Computed values

Formula	Case	Theory	Mean N–O distance (defect N to 2 O neighbours) [Å]
monoclinic ZrO2	N in an interstitial position, C1-symmetric defect with net charge +3	HSE06 at r2SCAN's lattice	1.248